Compound & Symmetry & Case & Method & Calculated direct gap E$_g$,dir [eV] \\
\hline
MgCdZnO3 & P3m1 & -1% biaxial strain in the (0001) plane & DFT (r2SCAN) & 0.974 \\